DFT results

CdMnTe2 (space group P3m1) (at 1.5 GPa) was studied in PET-OMat-S (machine-learned potential), where its volume equals 32.8 Å³/atom. CdSnO2 (space group P4/nmm) (at 4.5 GPa) was studied in PET-OMat-S (machine-learned potential), where its volume equals 19.1 Å³/atom. α-lithium aluminum oxide (space group R-3m, #166) was studied in GLLB-SC, where its calculated smallest direct gap equals 9.934 eV. hexagonal NaNbSe2 (space group P6_3/mmc, #194) was studied in DFT (r2SCAN), where its electron effective mass equals 0.54 m_e. α-GeTe (space group R3m) was studied in DFT (LDA), where its lowest optical phonon at the zone centre (negative if imaginary) equals 88.17 cm⁻¹. Ti2Si3C5 (space group P3m1) (-1% uniaxial strain along [0001]) was studied in DFT-PBEsol (remark: doubtful), where its mean electronic relative permittivity equals 11.69 and its long-wavelength refractive index (mean over directions) equals 3.420. monoclinic Ir2PtNiAl4 (space group Pm, #6) was studied in optB88-vdW, where its density of states within about 0.2 eV of the Fermi level equals 0.441 states/eV per atom. Ga2AlP3 (space group I-4m2) (on the lattice of Ga2AlAs3) was studied in PET-MAD-S 1.6 (machine-learned potential), where its bulk modulus equals 49 GPa.